Simulation summary

CSiSnTa in #156, at 10 GPa | WC | density of states N(E) averaged over approximately EF ± 0.4 eV 0.670 states/eV per atom